Computed values

rhombohedral NaIn2UI6 (R3); r2SCAN+U; effective density of states in the valence band at 300 K 2.5e+20 per cm³; energy offset ΔE to the next same-spin valence band 0.01 eV; energy distance to the opposite-spin VBM 0.71 eV